Relaxed structures from a DFT study of interstitial F near the interface of Si4O5N2 on Si(001)

They can include metastable forms and reference structures, such as a clean host or a free molecule. Learned potentials proposed many of the starting structures, and made any amorphous part.

A periodic cell (FH6N22O54Si154, charge +1), relaxed in r2SCAN:
237
Lattice="11.5491 0 0 0 11.5491 0 -0.5436 -0.5228 28.8671" pbc="T T T"
O 10.887 7.266 0.139
O 0.405 11.345 0.3
Si 4.268 7.522 0.358
O 3.338 11.276 0.364
Si 9.266 3.847 0.542
Si 10.305 11.422 0.481
Si 5.242 3.343 0.646
Si 2.217 3.566 0.619
Si 4.984 11.273 0.6
Si 9.455 7.444 0.987
Si 2.075 7.657 0.991
Si 1.854 11.365 1.123
O 5.708 4.774 1.322
O 5.421 7.471 1.626
Si 9.562 1.798 1.787
Si 9.564 9.565 1.944
Si 1.79 5.549 1.997
Si 5.493 1.567 2.098
Si 1.847 1.852 2.21
Si 9.361 5.526 2.226
Si 5.552 9.442 2.202
Si 1.781 9.454 2.404
Si 5.588 5.904 2.474
Si 7.588 1.734 3.245
Si 11.355 1.868 3.39
Si 11.399 5.562 3.424
Si 7.618 9.528 3.362
Si 11.312 9.463 3.541
Si 3.706 1.74 3.604
Si 3.571 5.631 3.593
Si 7.558 5.702 3.67
Si 3.713 9.454 3.683
Si 11.356 -0.086 4.778
Si 7.512 3.632 4.784
Si 11.362 7.502 4.831
Si 7.542 11.445 4.751
Si 3.707 3.689 4.916
Si 11.383 3.703 4.853
Si 7.593 7.669 4.898
Si 3.663 7.524 4.988
Si 3.686 11.404 4.966
Si 1.75 3.685 6.234
Si 5.643 3.678 6.234
Si 9.436 3.695 6.186
Si 5.645 7.566 6.25
Si 1.7 11.416 6.201
Si 5.658 11.414 6.205
Si 9.452 11.431 6.16
Si 1.7 7.553 6.257
Si 9.491 7.57 6.26
Si 1.744 1.762 7.583
Si 5.623 1.757 7.587
Si 9.448 1.774 7.564
Si 1.743 5.618 7.601
Si 5.652 5.622 7.587
Si 9.436 5.618 7.581
Si 1.704 9.506 7.563
Si 5.618 9.501 7.585
Si 9.476 9.526 7.568
Si 3.681 1.748 8.92
Si 7.534 1.757 8.943
Si 11.377 1.759 8.938
Si 3.696 5.633 8.937
Si 3.647 9.509 8.893
Si 7.546 9.503 8.933
Si 7.541 5.629 8.974
Si 11.365 5.622 8.959
Si 11.376 9.524 8.954
Si 3.659 -0.158 10.302
Si 7.525 -0.148 10.338
Si -0.168 3.673 10.295
Si 3.686 3.67 10.267
Si 7.521 3.675 10.286
Si -0.167 7.595 10.285
Si 3.66 7.602 10.266
Si 7.535 7.589 10.294
Si -0.162 -0.137 10.35
Si 9.441 3.635 11.62
Si 1.773 3.65 11.644
Si 5.597 3.683 11.637
Si 9.467 7.612 11.638
Si 5.584 7.666 11.619
Si 1.773 -0.157 11.715
Si 5.565 -0.153 11.676
Si 9.457 -0.142 11.699
Si 1.75 7.565 11.668
Si 9.483 5.612 12.84
Si 5.535 5.697 12.851
Si 5.561 1.763 13.031
Si 1.754 5.586 12.965
Si 1.752 1.763 13.083
Si 9.441 1.767 13.073
Si 1.805 9.467 13.092
Si 5.614 9.528 13.12
Si 9.449 9.5 13.082
Si 7.516 5.775 14.041
Si -0.216 5.438 14.251
Si 3.691 5.674 14.313
Si 7.477 1.728 14.393
Si -0.153 9.424 14.406
Si -0.184 1.713 14.453
Si 3.677 1.818 14.456
Si 3.712 9.464 14.537
Si 7.555 9.63 14.52
Si 7.321 3.863 15.289
Si -0.13 7.365 15.527
Si 7.523 7.551 15.588
Si -0.187 -0.235 15.817
Si 3.733 -0.099 15.828
Si -0.269 3.618 15.842
Si 3.608 3.814 15.758
Si 3.726 7.477 15.875
Si 7.618 -0.012 16.064
Si 9.06 3.861 16.75
Si 5.619 4.451 16.806
Si 9.479 7.087 16.772
Si 5.771 6.803 16.945
Si 1.676 6.885 16.932
Si 1.743 0.176 17.033
H 1.728 1.675 17.043
Si 1.695 4.379 17.069
Si 5.578 -0.043 17.32
N 9.274 5.432 17.406
Si 9.675 -0.037 17.479
O 8.298 2.762 17.781
O 1.358 7.853 18.229
O 5.36 10.11 18.219
N 5.648 1.347 18.432
O 6.038 3.959 18.352
N 9.761 7.635 18.412
O 10.236 1.123 18.529
O 6.265 6.982 18.505
O 9.462 10.237 18.462
Si 6.898 2.603 18.612
O 1.97 3.714 18.552
Si 9.686 6.007 18.942
Si 1.836 -0.053 19.368
O 11.119 5.438 19.448
Si 9.373 8.936 19.419
N 3.553 -0.103 19.617
O 3.403 8.667 19.568
Si 4.418 9.938 19.559
Si 1.794 8.376 19.69
Si 4.534 1.322 19.79
Si 7.119 7.062 19.881
Si 10.858 1.326 20.035
N 1.036 1.488 19.955
Si 1.911 3.039 20.03
N 7.785 8.663 20.011
O 7.4 2.323 20.116
N 8.465 5.92 20.115
N 1.174 9.992 20.061
N 3.475 2.528 20.566
O 1.339 7.1 20.677
O 7.549 -0.301 20.802
Si 0.429 5.699 20.805
O 10.354 9.024 20.761
O 5.4 9.703 20.822
O 10.587 -0.003 20.907
O 10.138 2.507 20.891
H 6.129 6.834 20.934
O 1.312 4.296 20.973
Si 7.006 9.746 21.065
Si 7.041 1.185 21.238
Si -0.124 10.194 21.176
N 5.359 1.161 21.346
Si 8.992 5.638 21.718
N 10.726 5.867 22.012
H 2.888 0.524 22.079
Si 3.866 1.615 22.062
O 8.609 4.153 22.229
Si 9.245 2.671 22.259
O 7.994 1.645 22.46
O 8.082 6.683 22.563
O 7.318 9.275 22.601
O 0.504 10.371 22.673
Si 7.221 7.821 23.306
O 5.628 7.448 23.362
O 3.923 2.053 23.636
O 10.178 2.451 23.555
H 1.288 4.809 23.687
Si 10.938 6.174 23.691
O 10.761 7.761 24.031
Si 0.989 10.886 24.153
O 2.506 -0.094 24.347
H 7.031 4.405 24.325
N 0.846 5.497 24.283
O 3.209 8.112 24.324
O 9.645 5.54 24.465
O 0.06 0.563 24.644
Si 4.689 7.54 24.672
Si 3.572 1.016 24.877
Si 10.479 1.673 24.933
N 7.819 7.749 24.915
N 0.858 9.474 25.117
N 7.086 4.974 25.159
O 4.917 0.239 25.348
Si 8.371 6.09 25.3
Si 10.884 8.749 25.313
O 4.578 6.066 25.375
O 9.782 9.916 25.412
Si 2.176 8.5 25.532
O 9.197 0.92 25.58
N 5.359 8.642 25.82
Si 1.338 5.548 25.932
O 10.956 2.786 25.994
Si 7.051 8.827 26.026
N 7.279 10.537 25.995
O 3.041 1.896 26.128
Si 5.708 5.171 26.148
O 1.833 7.068 26.229
Si 8.901 11.016 26.219
O 2.437 4.413 26.287
Si 5.953 -0.065 26.57
O 2.928 9.399 26.642
N 5.087 3.667 26.695
O 10.857 7.894 26.685
Si 3.392 3.274 26.936
N 8.836 6.145 26.935
N 0.002 5.258 26.992
O 6.575 1.316 27.131
Si 4.437 9.202 27.13
Si -0.404 3.625 27.349
Si 10.433 6.496 27.397
O 6.242 6.021 27.456
O 7.425 8.374 27.549
Si 6.115 2.733 27.773
N 5.092 10.631 27.84
O 9.231 11.004 27.817
Si 7.597 6.787 27.94
O 0.721 2.833 28.187
O 4.404 8.123 28.331
O 7.449 3.429 28.384
O 9.918 3.654 28.378
F 3.772 5.653 28.397
H 1.038 7.394 28.498
N 3.198 2.992 28.671

A periodic cell (FH6N22O54Si154, charge +1), relaxed in HSE06:
237
Lattice="11.5491 0 0 0 11.5491 0 -0.5436 -0.5228 28.8671" pbc="T T T"
O 10.889 7.252 0.136
O 0.398 11.341 0.33
Si 4.261 7.527 0.383
O 3.332 11.26 0.387
Si 9.269 3.831 0.548
Si 10.301 11.416 0.506
Si 2.215 3.566 0.631
Si 4.976 11.251 0.614
Si 5.225 3.34 0.657
Si 9.46 7.436 0.981
Si 2.068 7.647 1.018
Si 1.85 11.358 1.142
O 5.682 4.761 1.356
O 5.416 7.486 1.652
Si 9.564 1.792 1.809
Si 1.796 5.54 2.023
Si 9.565 9.553 1.957
Si 5.486 1.555 2.102
Si 1.851 1.848 2.222
Si 9.37 5.52 2.227
Si 5.546 9.411 2.215
Si 1.776 9.449 2.424
Si 5.583 5.902 2.495
Si 7.584 1.728 3.253
Si 11.359 1.865 3.403
Si 11.4 5.557 3.437
Si 7.618 9.518 3.372
Si 3.708 1.735 3.616
Si 3.569 5.633 3.618
Si 11.308 9.457 3.558
Si 7.566 5.695 3.673
Si 3.709 9.448 3.699
Si 7.513 3.625 4.788
Si 11.361 7.495 4.843
Si 7.542 11.438 4.756
Si 11.356 11.46 4.787
Si 3.71 3.685 4.928
Si 11.384 3.698 4.865
Si 7.596 7.661 4.905
Si 3.659 7.524 5.008
Si 3.686 11.4 4.976
Si 1.751 3.682 6.243
Si 5.647 3.675 6.242
Si 9.434 3.69 6.193
Si 1.7 11.412 6.207
Si 5.66 11.409 6.21
Si 9.45 11.428 6.165
Si 1.697 7.549 6.271
Si 5.648 7.561 6.257
Si 9.491 7.564 6.269
Si 1.744 1.758 7.588
Si 5.625 1.752 7.591
Si 9.448 1.769 7.569
Si 1.744 5.614 7.609
Si 5.654 5.618 7.593
Si 9.436 5.613 7.587
Si 1.704 9.505 7.57
Si 5.62 9.498 7.59
Si 9.477 9.524 7.572
Si 3.682 1.744 8.922
Si 7.535 1.752 8.946
Si 11.377 1.755 8.941
Si 3.698 5.63 8.941
Si 3.648 9.506 8.895
Si 7.548 9.501 8.937
Si 7.542 5.626 8.979
Si 11.364 5.618 8.964
Si 11.375 9.524 8.957
Si 3.66 -0.161 10.303
Si 7.527 -0.152 10.341
Si -0.166 3.669 10.297
Si 3.687 3.666 10.267
Si 7.523 3.671 10.286
Si -0.166 7.593 10.285
Si 3.66 7.6 10.267
Si 7.537 7.587 10.295
Si -0.161 -0.139 10.353
Si 1.775 3.648 11.642
Si 9.443 3.632 11.618
Si 5.599 3.678 11.634
Si 9.469 7.612 11.638
Si 5.584 7.665 11.617
Si 1.774 -0.16 11.715
Si 5.567 -0.156 11.676
Si 9.458 -0.144 11.701
Si 1.75 7.564 11.667
Si 9.487 5.61 12.834
Si 5.535 5.693 12.841
Si 5.563 1.76 13.027
Si 1.756 5.585 12.96
Si 1.753 1.763 13.08
Si 9.443 1.766 13.071
Si 1.805 9.465 13.091
Si 5.616 9.525 13.118
Si 9.45 9.499 13.082
Si 7.516 5.773 14.027
Si -0.212 5.439 14.245
Si 3.696 5.67 14.303
Si -0.182 1.715 14.448
Si 7.479 1.726 14.388
Si 3.679 1.816 14.449
Si -0.152 9.423 14.405
Si 3.713 9.459 14.532
Si 7.556 9.629 14.518
Si 7.324 3.864 15.278
Si -0.128 7.363 15.525
Si 7.526 7.543 15.574
Si 3.611 3.813 15.746
Si -0.188 -0.231 15.809
Si 3.73 -0.101 15.819
Si -0.268 3.622 15.833
Si 3.735 7.467 15.863
Si 7.615 -0.011 16.059
Si 9.059 3.862 16.742
Si 5.622 4.449 16.791
Si 9.477 7.077 16.763
Si 5.78 6.798 16.937
Si 1.687 6.877 16.919
Si 1.742 0.192 17.02
H 1.727 1.692 17.008
Si 1.699 4.377 17.056
Si 5.57 -0.038 17.315
N 9.278 5.428 17.407
Si 9.674 -0.034 17.472
O 8.289 2.757 17.759
O 1.386 7.84 18.22
O 5.353 10.12 18.213
O 6.035 3.952 18.332
N 5.639 1.351 18.42
N 9.747 7.636 18.398
O 9.46 10.234 18.442
O 10.232 1.117 18.53
O 1.968 3.715 18.54
O 6.279 6.983 18.492
Si 6.893 2.6 18.595
Si 9.683 6.014 18.939
Si 1.837 -0.045 19.354
Si 9.373 8.941 19.405
O 11.113 5.454 19.451
N 3.551 -0.095 19.607
O 3.41 8.675 19.569
Si 4.418 9.949 19.554
Si 1.805 8.376 19.678
Si 4.53 1.329 19.779
N 1.035 1.492 19.941
Si 7.126 7.074 19.872
Si 10.861 1.32 20.031
Si 1.909 3.045 20.018
N 7.789 8.674 20.006
N 1.182 9.993 20.04
O 7.399 2.315 20.095
N 8.468 5.934 20.117
N 3.469 2.529 20.558
O 1.344 7.107 20.669
O 10.366 9.026 20.736
O 7.546 -0.298 20.819
Si 0.431 5.711 20.801
O 5.402 9.714 20.813
O 10.604 -0.01 20.899
O 10.14 2.486 20.902
H 6.13 6.849 20.923
O 1.309 4.304 20.958
Si 7.005 9.749 21.064
Si 7.034 1.191 21.226
Si -0.11 10.188 21.16
N 5.355 1.172 21.328
Si 8.997 5.647 21.717
N 10.73 5.883 22.012
H 2.891 0.519 22.069
Si 3.864 1.614 22.051
O 8.628 4.156 22.216
Si 9.242 2.668 22.261
O 7.975 1.665 22.451
O 8.073 6.678 22.564
O 7.307 9.264 22.595
O 0.52 10.356 22.658
Si 7.21 7.815 23.303
O 5.619 7.445 23.364
O 3.931 2.04 23.626
O 10.15 2.436 23.571
H 1.289 4.822 23.678
Si 10.934 6.178 23.694
O 10.757 7.759 24.048
Si 0.988 10.877 24.14
O 2.496 -0.083 24.34
H 7.037 4.395 24.334
N 0.836 5.491 24.285
O 3.21 8.098 24.332
O 9.637 5.544 24.454
O 0.042 0.541 24.62
Si 4.69 7.532 24.68
Si 3.572 1.015 24.872
Si 10.473 1.654 24.938
N 7.804 7.747 24.913
N 0.86 9.469 25.11
N 7.09 4.969 25.162
Si 8.367 6.094 25.293
Si 10.889 8.744 25.328
O 4.904 0.227 25.359
O 4.591 6.06 25.38
Si 2.173 8.487 25.533
O 9.778 9.899 25.452
O 9.204 0.902 25.606
N 5.353 8.636 25.829
Si 1.331 5.538 25.93
O 10.974 2.756 25.999
Si 7.043 8.823 26.03
N 7.273 10.533 26.014
O 3.05 1.907 26.117
Si 5.717 5.166 26.154
O 1.824 7.057 26.225
Si 8.897 11.004 26.249
O 2.436 4.413 26.291
Si 5.938 -0.075 26.582
O 2.921 9.379 26.648
N 5.089 3.67 26.709
O 10.877 7.883 26.694
Si 3.393 3.277 26.939
N 8.842 6.153 26.925
N -0.006 5.242 26.986
O 6.546 1.308 27.147
Si 4.428 9.191 27.14
Si -0.411 3.609 27.348
Si 10.437 6.488 27.395
O 6.256 6.01 27.46
O 7.421 8.366 27.549
Si 6.101 2.727 27.79
O 9.22 10.996 27.846
Si 7.607 6.784 27.933
N 5.08 10.617 27.852
O 0.705 2.84 28.216
O 4.391 8.122 28.348
O 7.434 3.402 28.421
O 9.894 3.63 28.354
F 3.778 5.657 28.434
H 1.039 7.37 28.521
N 3.188 2.992 28.672

A periodic cell (FH6N22O54Si154, net moment 1 μB), relaxed in HSE06:
237
Lattice="11.5491 0 0 0 11.5491 0 -0.5436 -0.5228 28.8671" pbc="T T T"
O 10.89 7.249 0.152
O 3.287 11.336 0.313
O 0.379 11.367 0.318
Si 4.388 7.477 0.418
Si 9.247 3.827 0.549
Si 10.285 11.421 0.51
Si 5.209 3.256 0.644
Si 2.211 3.577 0.645
Si 4.932 11.381 0.556
Si 9.458 7.439 0.996
Si 2.18 7.642 1.04
Si 1.837 11.38 1.121
O 5.78 4.609 1.339
O 5.524 7.153 1.539
Si 9.548 1.795 1.819
Si 1.82 5.546 2.037
Si 9.558 9.567 1.961
Si 5.454 1.545 2.115
Si 1.84 1.855 2.232
Si 9.363 5.514 2.232
Si 5.537 9.921 2.31
Si 5.621 5.773 2.438
Si 1.796 9.464 2.4
Si 7.567 1.727 3.258
Si 11.35 1.873 3.408
Si 11.407 5.561 3.424
Si 7.601 9.59 3.358
Si 11.324 9.474 3.538
Si 3.687 1.726 3.636
Si 3.612 5.585 3.604
Si 7.561 5.667 3.683
Si 3.718 9.5 3.686
Si 11.359 -0.08 4.792
Si 7.527 3.615 4.805
Si 11.365 7.508 4.823
Si 7.571 11.454 4.78
Si 3.703 3.673 4.947
Si 11.384 3.71 4.867
Si 3.686 7.525 4.941
Si 7.578 7.679 4.85
Si 3.66 11.401 5.007
Si 1.687 -0.108 6.233
Si 9.466 -0.089 6.186
Si 5.65 3.673 6.246
Si 9.443 3.694 6.206
Si 1.723 7.561 6.227
Si 5.65 7.572 6.23
Si 9.476 7.586 6.23
Si 5.661 11.419 6.203
Si 1.747 3.689 6.253
Si 1.732 1.778 7.612
Si 5.629 1.753 7.595
Si 9.468 1.788 7.595
Si 1.747 5.637 7.593
Si 5.654 5.632 7.576
Si 9.435 5.638 7.569
Si 1.707 9.507 7.555
Si 5.622 9.504 7.575
Si 9.478 9.532 7.56
Si 3.684 1.754 8.924
Si 7.539 1.761 8.949
Si 3.7 5.642 8.929
Si 11.365 5.639 8.949
Si 3.65 9.513 8.883
Si 7.548 9.507 8.925
Si 11.378 9.524 8.946
Si -0.168 1.776 8.972
Si 7.542 5.639 8.965
Si 3.661 -0.156 10.298
Si 7.529 -0.148 10.336
Si -0.165 3.698 10.302
Si 3.689 3.681 10.262
Si 7.524 3.685 10.28
Si -0.166 7.603 10.283
Si 3.661 7.61 10.26
Si 7.537 7.596 10.288
Si -0.158 -0.139 10.351
Si 9.441 3.649 11.617
Si 1.779 3.665 11.641
Si 5.6 3.691 11.63
Si 9.468 7.621 11.634
Si 5.585 7.674 11.611
Si 1.776 -0.155 11.713
Si 5.568 -0.15 11.67
Si 9.459 -0.141 11.698
Si 1.752 7.572 11.663
Si 9.484 5.623 12.836
Si 5.537 5.704 12.839
Si 5.564 1.769 13.02
Si 1.76 5.597 12.962
Si 1.753 1.772 13.073
Si 9.444 1.775 13.063
Si 1.806 9.471 13.09
Si 5.616 9.533 13.115
Si 9.45 9.505 13.081
Si 7.515 5.783 14.028
Si -0.212 5.449 14.243
Si 3.698 5.68 14.304
Si -0.182 1.723 14.443
Si 7.479 1.734 14.382
Si 3.679 1.824 14.444
Si -0.152 9.43 14.403
Si 3.715 9.465 14.53
Si 7.555 9.635 14.516
Si 7.325 3.871 15.276
Si -0.128 7.371 15.526
Si 7.526 7.551 15.577
Si 3.612 3.82 15.744
Si -0.189 -0.222 15.807
Si 3.729 -0.094 15.816
Si -0.268 3.629 15.828
Si 3.736 7.475 15.865
Si 7.614 -0.005 16.055
Si 9.06 3.869 16.739
Si 5.622 4.455 16.79
Si 9.477 7.083 16.764
Si 5.78 6.804 16.939
Si 1.687 6.883 16.918
Si 1.741 0.196 17.019
H 1.727 1.695 17.015
Si 1.698 4.382 17.052
Si 5.569 -0.033 17.31
N 9.28 5.434 17.407
Si 9.672 -0.03 17.472
O 8.291 2.762 17.758
O 1.385 7.843 18.222
O 5.354 10.125 18.211
O 6.036 3.956 18.333
N 5.638 1.356 18.416
N 9.747 7.641 18.399
O 9.458 10.238 18.442
O 10.23 1.118 18.536
O 1.963 3.72 18.537
O 6.28 6.986 18.494
Si 6.894 2.603 18.592
Si 9.683 6.019 18.941
Si 1.836 -0.044 19.353
Si 9.371 8.945 19.407
O 11.114 5.461 19.453
N 3.551 -0.092 19.602
O 3.411 8.679 19.566
Si 4.419 9.953 19.552
Si 1.806 8.379 19.68
Si 4.529 1.334 19.775
N 1.034 1.495 19.94
Si 7.127 7.075 19.876
Si 10.86 1.32 20.036
Si 1.906 3.049 20.014
N 7.788 8.677 20.008
N 1.183 9.996 20.044
O 7.401 2.313 20.091
N 8.468 5.935 20.116
N 3.467 2.533 20.549
O 1.345 7.11 20.67
O 10.366 9.029 20.736
O 7.544 -0.296 20.822
Si 0.428 5.715 20.807
O 5.402 9.718 20.811
O 10.608 -0.01 20.905
O 10.141 2.486 20.907
H 6.126 6.851 20.922
O 1.306 4.305 20.956
Si 7.004 9.749 21.07
Si 7.034 1.194 21.226
Si -0.107 10.187 21.168
N 5.354 1.18 21.324
Si 8.995 5.651 21.721
Si 3.859 1.62 22.045
N 10.726 5.889 22.014
H 2.894 0.518 22.055
O 8.628 4.157 22.21
Si 9.243 2.67 22.267
O 7.974 1.668 22.45
O 8.063 6.685 22.55
O 7.305 9.264 22.597
O 0.519 10.344 22.664
Si 7.206 7.814 23.311
O 5.616 7.45 23.371
O 3.911 2.054 23.614
O 10.151 2.438 23.575
H 1.199 4.713 23.704
Si 10.93 6.17 23.703
O 10.78 7.748 24.073
Si 0.99 10.87 24.149
O 2.496 -0.082 24.327
H 7.034 4.387 24.349
N 0.823 5.456 24.276
O 3.216 8.104 24.339
O 9.618 5.542 24.441
O 0.043 0.54 24.612
Si 4.692 7.53 24.695
Si 3.575 1.015 24.86
Si 10.475 1.649 24.944
N 7.808 7.741 24.913
N 0.873 9.47 25.128
N 7.086 4.966 25.174
O 4.917 0.22 25.294
Si 8.363 6.089 25.308
O 4.59 6.052 25.378
Si 10.902 8.74 25.353
Si 2.18 8.473 25.548
O 9.79 9.895 25.461
O 9.204 0.892 25.595
N 5.356 8.623 25.848
Si 1.318 5.513 25.925
O 10.976 2.747 26.007
Si 7.045 8.814 26.035
N 7.274 10.521 25.988
O 3.068 1.888 26.119
Si 5.711 5.162 26.169
O 1.795 7.035 26.189
Si 8.892 10.997 26.249
O 2.416 4.376 26.265
Si 5.934 -0.081 26.535
N 5.082 3.665 26.712
O 10.882 7.886 26.719
O 2.93 9.316 26.692
Si 3.389 3.27 26.943
N 8.846 6.155 26.933
N -0.016 5.232 26.988
O 6.562 1.308 27.061
Si 4.447 9.167 27.184
Si -0.423 3.603 27.361
Si 10.44 6.486 27.415
O 6.262 6.014 27.46
O 7.439 8.368 27.548
Si 6.09 2.687 27.771
N 5.064 10.649 27.811
O 9.199 11.002 27.847
Si 7.608 6.787 27.949
O 0.686 2.839 28.237
O 9.868 3.623 28.345
F 3.708 5.706 28.3
O 7.416 3.365 28.414
O 4.473 8.137 28.412
H 1.098 7.32 28.552
N 3.175 2.989 28.667

A periodic cell (FH6N22O54Si154, charge -1), relaxed in HSE06:
237
Lattice="11.5491 0 0 0 11.5491 0 -0.5436 -0.5228 28.8671" pbc="T T T"
O 10.954 7.297 0.196
O 0.39 11.375 0.321
O 3.298 11.286 0.38
Si 4.994 7.279 0.524
Si 10.303 11.436 0.543
Si 9.305 3.848 0.583
Si 4.953 11.28 0.618
Si 2.19 3.56 0.659
Si 5.194 3.447 0.835
Si 9.503 7.474 1.036
Si 2.068 7.607 1.118
Si 1.835 11.35 1.155
O 3.681 7.769 1.382
O 6.17 8.135 1.437
Si 9.565 1.804 1.846
Si 5.534 5.446 1.985
Si 1.738 5.486 2.048
Si 9.554 9.6 2.009
Si 5.477 1.551 2.084
Si 5.652 9.554 2.103
Si 1.854 1.831 2.244
Si 9.363 5.525 2.245
Si 1.703 9.459 2.452
Si 7.565 1.726 3.265
Si 11.366 1.864 3.429
Si 3.674 5.526 3.448
Si 7.602 9.648 3.403
Si 11.378 5.534 3.461
Si 7.383 5.583 3.454
Si 3.721 1.696 3.628
Si 3.757 9.428 3.572
Si 11.278 9.493 3.607
Si 7.505 7.602 4.716
Si 7.579 -0.067 4.82
Si 11.349 -0.071 4.835
Si 7.504 3.636 4.757
Si 3.693 7.461 4.838
Si 11.343 7.488 4.833
Si 3.702 3.672 4.89
Si 11.368 3.69 4.894
Si 3.689 11.328 4.937
Si 9.46 -0.092 6.219
Si 1.762 3.669 6.231
Si 5.634 3.66 6.213
Si 9.407 3.679 6.192
Si 1.745 7.515 6.175
Si 5.627 7.54 6.171
Si 9.399 7.52 6.157
Si 1.726 11.401 6.202
Si 5.648 11.405 6.202
Si 5.644 5.617 7.547
Si 1.718 9.461 7.518
Si 5.616 9.467 7.54
Si 9.442 9.476 7.515
Si 1.75 1.747 7.581
Si 5.616 1.748 7.58
Si 9.445 1.787 7.605
Si 1.748 5.615 7.573
Si 9.415 5.617 7.555
Si 3.682 1.743 8.919
Si -0.163 1.756 8.943
Si 3.698 5.626 8.914
Si 11.359 5.62 8.924
Si 3.65 9.487 8.863
Si 7.532 9.48 8.907
Si 11.366 9.48 8.892
Si 7.518 1.748 8.95
Si 7.525 5.62 8.953
Si 3.66 7.591 10.249
Si -0.168 -0.173 10.308
Si 3.659 -0.178 10.281
Si 7.518 -0.171 10.321
Si -0.163 3.678 10.281
Si 3.685 3.67 10.256
Si 7.513 3.673 10.277
Si -0.17 7.581 10.263
Si 7.529 7.576 10.279
Si 9.442 3.633 11.602
Si 1.774 3.654 11.633
Si 5.593 3.679 11.631
Si 9.466 7.604 11.62
Si 5.58 7.657 11.607
Si 1.765 -0.177 11.687
Si 5.562 -0.168 11.665
Si 9.457 -0.162 11.675
Si 1.748 7.558 11.65
Si 9.486 5.607 12.826
Si 5.535 5.692 12.842
Si 5.561 1.753 13.016
Si 9.444 1.756 13.048
Si 1.756 5.586 12.957
Si 1.746 1.753 13.056
Si 1.802 9.457 13.08
Si 5.613 9.517 13.113
Si 9.449 9.49 13.071
Si 7.519 5.771 14.025
Si -0.214 5.44 14.243
Si 3.695 5.671 14.304
Si -0.185 1.711 14.435
Si 7.481 1.722 14.377
Si 3.671 1.81 14.435
Si -0.155 9.419 14.399
Si 3.711 9.454 14.528
Si 7.556 9.622 14.513
Si 7.332 3.861 15.277
Si -0.127 7.362 15.53
Si 7.534 7.538 15.577
Si 3.609 3.808 15.741
Si -0.19 -0.232 15.806
Si 3.727 -0.102 15.815
Si -0.268 3.618 15.827
Si 3.738 7.466 15.868
Si 7.614 -0.014 16.056
Si 9.063 3.863 16.748
Si 5.623 4.445 16.786
Si 9.483 7.076 16.776
Si 5.788 6.795 16.943
Si 1.689 6.876 16.923
Si 1.74 0.188 17.022
H 1.724 1.688 17.016
Si 1.7 4.372 17.057
Si 5.566 -0.035 17.314
N 9.288 5.426 17.423
Si 9.675 -0.036 17.476
O 8.29 2.757 17.765
O 1.388 7.836 18.23
O 5.349 10.122 18.213
O 6.034 3.949 18.332
N 5.636 1.349 18.427
N 9.753 7.638 18.412
O 10.234 1.114 18.538
O 1.968 3.716 18.546
O 6.297 6.979 18.497
O 9.466 10.234 18.452
Si 6.892 2.597 18.597
Si 9.689 6.015 18.957
Si 1.837 -0.045 19.359
Si 9.38 8.944 19.421
O 11.118 5.461 19.476
N 3.551 -0.093 19.614
O 3.412 8.678 19.571
Si 4.419 9.952 19.558
Si 1.806 8.377 19.688
Si 4.529 1.331 19.793
N 1.036 1.494 19.946
Si 7.135 7.074 19.886
Si 10.861 1.32 20.04
Si 1.91 3.049 20.026
N 7.794 8.678 20.019
N 1.185 9.995 20.049
O 7.398 2.312 20.097
N 8.476 5.937 20.134
N 3.47 2.533 20.566
O 1.35 7.111 20.681
O 7.544 -0.296 20.83
Si 0.432 5.717 20.832
O 10.375 9.034 20.752
O 5.405 9.717 20.812
O 10.609 -0.009 20.908
O 10.14 2.488 20.907
H 6.128 6.851 20.926
O 1.31 4.304 20.967
Si 7.006 9.748 21.081
Si 7.036 1.195 21.236
Si -0.096 10.196 21.185
N 5.356 1.179 21.338
Si 9.006 5.662 21.743
N 10.737 5.899 22.041
H 2.898 0.529 22.081
Si 3.868 1.626 22.074
O 8.636 4.164 22.218
Si 9.247 2.676 22.273
O 7.979 1.673 22.454
O 8.076 6.703 22.558
O 7.297 9.268 22.608
O 0.548 10.382 22.669
Si 7.216 7.82 23.336
O 5.636 7.419 23.385
O 3.934 2.069 23.637
O 10.158 2.442 23.574
Si 10.939 6.189 23.737
H 1.143 4.67 23.772
O 10.793 7.767 24.106
Si 1.016 10.903 24.168
N 0.831 5.47 24.305
O 3.235 8.096 24.343
O 2.515 -0.036 24.363
H 7.029 4.429 24.442
O 9.615 5.566 24.459
O 0.053 0.565 24.618
Si 4.718 7.544 24.717
Si 3.595 1.059 24.916
N 7.834 7.779 24.93
Si 10.49 1.677 24.958
N 0.891 9.497 25.127
N 7.104 5.008 25.265
O 4.94 0.288 25.372
Si 8.385 6.131 25.356
Si 10.921 8.773 25.381
O 4.628 6.089 25.453
O 9.802 9.928 25.49
O 9.227 0.93 25.633
Si 2.207 8.503 25.553
N 5.386 8.685 25.802
O 11.001 2.802 25.982
Si 1.343 5.545 25.957
Si 7.058 8.87 26.041
N 7.281 10.587 26.04
O 3.077 1.948 26.155
O 1.793 7.074 26.187
O 2.438 4.411 26.293
Si 5.728 5.197 26.269
Si 8.905 11.033 26.289
Si 5.918 -0.052 26.643
O 2.964 9.373 26.661
N 5.098 3.698 26.802
O 10.911 7.93 26.752
Si 3.399 3.317 27.018
N 0.007 5.261 27.018
N 8.884 6.21 26.973
Si 4.466 9.118 27.191
O 6.46 1.328 27.29
Si -0.391 3.622 27.363
Si 10.484 6.528 27.456
O 7.45 8.407 27.55
O 6.304 6.024 27.582
Si 6.068 2.772 27.942
N 5.068 10.598 27.858
O 9.212 11.032 27.881
Si 7.657 6.849 28.002
O 0.717 2.82 28.205
O 4.463 7.944 28.225
O 9.898 3.612 28.34
F 3.702 5.71 28.339
O 7.45 3.415 28.482
H 1.273 7.276 28.551
N 3.178 3.016 28.731
